Computed values

Mg2KGaS4 (space group I-42m) | PET-MAD-S 1.6 (machine-learned potential) (remark: without LO-TO splitting) | highest zone-center phonon 354 cm-1